DFT results

DFT (r2SCAN) gives Pt3Ga2S2 in R-3m an intensity reflection coefficient at 450 nm of 36 %, an intensity reflection coefficient at 550 nm of 47 %, an intensity reflection coefficient at 633 nm of 51 % and an intensity reflection coefficient at 650 nm of 52 %.
r²SCAN shifted to the HSE06 gap gives radium gold oxide (RaAu2O4) in I41/a a direct absorption edge (α = 1 μm⁻¹) of 3.08 eV, a calculated onset–gap separation (E_onset − E_gap) of 0.05 eV, a direct absorption edge (α = 10 μm⁻¹) of 4.01 eV, an α at 589 nm (direct transitions only) of 0.00 per μm and a maximum theoretical PV efficiency for a 0.5-micrometer-thick absorber (direct absorption only) of 3.3 %.
DFT (r2SCAN) gives the Sc-Ni-Pd compound Sc4NiPd3 in P4/mmm an orbital-resolved DOS at EF for Sc 3d (eV⁻¹ per Sc atom) of 0.64, an orbital-resolved DOS at EF for Ni 3d (eV⁻¹ per Ni atom) of 0.45 and an orbital-resolved DOS at EF for Pd 4d (eV⁻¹ per Pd atom) of 0.18.
DFT (r2SCAN) gives the Sr-Au compound Sr5Au6 in Cmmm a closest Au–Au contact distance of 2.73 Å and a first-neighbor distance r(Sr–Au) of 3.17 Å.
r²SCAN+rVV10 shifted to the HSE06 gap predicts that strontium plutonium bromide (SrPuBr4) in R-3m has a static index of refraction (electronic only) of 2.06, a high-frequency relative permittivity of 4.26, an index of refraction at 589 nm of 2.24, a Δn(λ → ∞) of 0.107, an optical birefringence at 589 nm of 0.140 and a direct absorption edge (α = 1 μm⁻¹) of 1.54 eV.
DFT (r2SCAN) gives the Ca-Cr-In compound CaCrIn5 in P4/mmm an average Bader charge of Ca of 1.29 e, an average Bader charge of Cr of 0.35 e and an average Bader charge of In of -0.33 e.
r²SCAN+rVV10 shifted to the HSE06 gap gives potassium strontium uranium telluride (K3Sr2UTe6) in C2/m an index of refraction at 589 nm almost perpendicular to the ab-plane of 2.39, a b-axis refractive index at 589 nm of 2.40 and a refractive index at 589 nm for light polarized at 7° to a of 2.67.
r²SCAN+U predicts that barium tantalum vanadium oxide (Ba3Ta2VO9) in P-3m1 has an electron DOS mass mde of 2.1 m_0, a NC (300 K) of 7.8e+19 cm^-3, an energy difference from the first conduction band to the next with the same spin of 0.10 eV, a hole mass of 2.7 m_0, a hole DOS effective mass of 5.8 m_0 and a Nv at 300 K of 3.5e+20 cm^-3.
r²SCAN+rVV10 gives Li3YBr4Cl2 in C2 a distance to the convex hull of 10 meV per atom, a cohesive energy Ec of 3.82 eV atom⁻¹ and a mass per unit volume of 3.44 g/cm³.
r²SCAN+rVV10 shifted to the HSE06 gap gives C15H14O4 in P-1 a refractive index at 589 nm at 37° to the c axis of 1.65, a n (λ = 589 nm, E at 31° to b) of 1.86 and a refractive index at 589 nm for light polarized at 42° to a of 1.97.
DFT (r2SCAN) predicts that Ti8Al4C3O in P-3m1 has a V/N of 13.6 A^3/atom.
r²SCAN+rVV10 gives 121Sb Mössbauer spectroscopy of SbAsSe3 in P21/m an isomeric shift of Sb referred to InSb of -5.48 mm/s, a Sb quadrupole coupling constant of 8.36 mm/s, a main component Vzz of the EFG tensor at Sb of -19.1 ×10²¹ V/m² and a ηQ(Sb) of 0.05.
DFT (r2SCAN) gives Pt2Ag3Au3 in Immm a mean atoms-in-molecules (AIM) basin volume for Pt of 17.4 Å³, a mean atoms-in-molecules (AIM) basin volume for Ag of 15.0 Å³ and a mean atoms-in-molecules (AIM) basin volume for Au of 18.0 Å³.
DFT (r2SCAN) gives FePt4 in I4/m a 11 component of the elastic stiffness tensor in Voigt notation of 338 GPa, a 12 component of the elastic stiffness tensor in Voigt notation of 195 GPa, a 13 component of the elastic stiffness tensor in Voigt notation of 212 GPa, a 33 component of the elastic stiffness tensor in Voigt notation of 310 GPa, a 44 component of the elastic stiffness tensor in Voigt notation of 99.6 GPa and a 66 component of the elastic stiffness tensor in Voigt notation of 77.6 GPa.
r²SCAN+rVV10 gives plutonium trichloride in R-3 a main component Vzz of the EFG tensor at Cl of -3.91 ×10²¹ V/m², a ηQ(Cl) of 0.54, an absolute value of the nuclear quadrupole coupling constant of chlorine of 7.73 MHz and a frequency of the uppermost Cl NQR line of 4.05 MHz.
DFT (r2SCAN) gives the Sr-Ca-Cu compound Sr3CaCu in Pm-3m a volume magnetization μ0M of 0.012 T and an electron spin polarisation at εF of -3 %.
DFT (r2SCAN) gives silver gold germanide (Ag2Au5Ge2) in P-1 an ωp of 4.58 eV, a square root of the mean-square Fermi velocity of 8.28 ×10⁵ m/s, a ρ0λ product of 21.0 ×10⁻¹⁶ Ω m², an ωp,min of 3.50 eV, an ωp,max of 5.19 eV and a best-axis ρλ of 16.5 ×10⁻¹⁶ Ω m².
r²SCAN+rVV10 predicts that rubidium copper chloride (Rb2CuCl7) in I4/mmm has a distance to the convex hull of 21 meV per atom, a cohesive energy Ec of 2.74 eV atom⁻¹ and a mass per unit volume of 2.96 g/cm³.
hybrid DFT (HSE06) predicts that δ-holmium sesquisulfide (remark: 4f levels left out) has a calculated direct band gap of 2.30 eV. In experiments on it, the band gap is 2.58 eV (monoclinic).
DFT (r2SCAN) gives SrGeRuO6 in P-31c a n(O 2p) per atom summed over filled states of 4.9 and a centroid of the occupied O 2p PDOS (E_VBM = 0) of -2.93 eV.
DFT (r2SCAN) predicts that bismuth indium ruthenium oxide (BiInRuO6) in P-31c has an average Bader charge of Bi of 2.23 e, an average Bader charge of In of 2.00 e, an average Bader charge of Ru of 2.16 e and an average Bader charge of O of -1.07 e.
DFT (r2SCAN) predicts that strontium bismuth oxide (SrBiO3) in C2/c has a modulus of elasticity in shear of 50.9 GPa, an elastic modulus of 133 GPa, a Poisson's ratio of 0.31, a mass per unit volume of 7.33 g/cm³, a modulus of hydrostatic compression of 116 GPa and a universal anisotropy index A^U of 0.17.
DFT (r2SCAN) gives CoNi5Ir2 in Pbam a first-neighbor distance r(Co–Ir) of 2.52 Å and a closest Ni–Ni contact distance of 2.52 Å.
DFT (r2SCAN) predicts that sodium zinc platinum oxide (Na2ZnPt2O6) in C2/m has an atomization energy per atom with SOC of 4.06 eV atom⁻¹.